According to r²SCAN+rVV10, Ba2MgTeO6 in Fm-3m has a density-of-states mass of the electrons of 0.38 mₑ, an electron mass in the lightest direction of 0.38 mₑ, an electron mass in the heaviest direction of 0.38 mₑ, an electrons' distance to the next band at their edge of 2.72 eV, a density-of-states mass of the holes of 6.90 mₑ and a hole mass in the lightest direction of 2.08 mₑ. According to DFT (r2SCAN), In4Nb2O7 in P-3m1 has a density-of-states mass of the electrons of 0.71 mₑ, an electron mass in the lightest direction of 0.37 mₑ, an electron mass in the heaviest direction of 0.68 mₑ, an electrons' distance to the next band at their edge of 1.00 eV, a density-of-states mass of the holes of 0.74 mₑ and a hole mass in the lightest direction of 0.50 mₑ. At the DFT (r2SCAN) level, Na2Pb2O3 in C2/m shows a density-of-states mass of the electrons of 0.80 mₑ, an electron mass in the lightest direction of 0.47 mₑ, an electron mass in the heaviest direction of 0.82 mₑ, an electrons' distance to the next band at their edge of 1.04 eV, a density-of-states mass of the holes of 4.48 mₑ and a hole mass in the lightest direction of 2.11 mₑ. According to DFT (r2SCAN), YCuS2 in P2_12_12_1 has a density-of-states mass of the electrons of 0.64 mₑ, an electron mass in the lightest direction of 0.40 mₑ, an electron mass in the heaviest direction of 0.90 mₑ, an electrons' distance to the next band at their edge of 0.34 eV, a density-of-states mass of the holes of 1.60 mₑ and a hole mass in the lightest direction of 0.95 mₑ. At the DFT (r2SCAN) level, Zn4AlPS4 in Imm2 shows a density-of-states mass of the electrons of 0.21 mₑ, an electron mass in the lightest direction of 0.22 mₑ, an electron mass in the heaviest direction of 0.23 mₑ, an electrons' distance to the next band at their edge of 0.83 eV, a density-of-states mass of the holes of 1.45 mₑ and a hole mass in the lightest direction of 0.23 mₑ. According to r²SCAN+rVV10, RbAg2CuTe2 in C2/m has a density-of-states mass of the electrons of 0.17 mₑ, an electron mass in the lightest direction of 0.15 mₑ, an electron mass in the heaviest direction of 0.24 mₑ, an electrons' distance to the next band at their edge of 0.90 eV, a density-of-states mass of the holes of 1.81 mₑ and a hole mass in the lightest direction of 0.17 mₑ. At the DFT (r2SCAN) level, BiRhTe in P213 shows a density-of-states mass of the electrons of 2.84 mₑ, an electron mass in the lightest direction in r2SCAN of 1.18 mₑ, an electron mass in the heaviest direction in r2SCAN of 1.18 mₑ, an electrons' distance to the next band at their edge of 0.04 eV, a density-of-states mass of the holes of 1.54 mₑ and a hole mass in the lightest direction of 0.29 mₑ. At the r²SCAN+rVV10 level, LiCrSnSe4 in P2/m shows a density-of-states mass of the electrons of 1.30 mₑ, an electron mass in the lightest direction of 0.34 mₑ, an electron mass in the heaviest direction of 11.19 mₑ, an electrons' distance to the next band at their edge of 1.31 eV, a density-of-states mass of the holes of 1.89 mₑ and a hole mass in the lightest direction of 0.47 mₑ. At the r²SCAN+rVV10 level, AgBiBr4 in Imma shows a density-of-states mass of the electrons of 1.21 mₑ, an electron mass in the lightest direction of 0.27 mₑ, an electron mass in the heaviest direction of 1.52 mₑ, an electrons' distance to the next band at their edge of 1.10 eV, a density-of-states mass of the holes of 6.33 mₑ and a hole mass in the lightest direction of 0.89 mₑ. At the r²SCAN+rVV10 level, NaMn2SbSe in I4mm shows a density-of-states mass of the electrons of 1.81 mₑ, an electron mass in the lightest direction of 1.02 mₑ, an electron mass in the heaviest direction of 1.64 mₑ, an electrons' distance to the next band at their edge of 0.28 eV, a density-of-states mass of the holes of 1.62 mₑ and a hole mass in the lightest direction of 0.27 mₑ. According to DFT (r2SCAN), PbGa2O4 in Ama2 has a density-of-states mass of the electrons of 2.50 mₑ, an electron mass in the lightest direction of 0.76 mₑ, an electron mass in the heaviest direction of 9.57 mₑ, an electrons' distance to the next band at their edge of 1.36 eV, a density-of-states mass of the holes of 7.28 mₑ and a hole mass in the lightest direction of 1.21 mₑ. According to r²SCAN+rVV10, Tl2BaSe2 in P-3m1 has a density-of-states mass of the electrons of 2.04 mₑ, an electron mass in the lightest direction of 0.51 mₑ, an electron mass in the heaviest direction of 1.70 mₑ, an electrons' distance to the next band at their edge of 1.09 eV, a density-of-states mass of the holes of 0.43 mₑ and a hole mass in the lightest direction of 0.45 mₑ.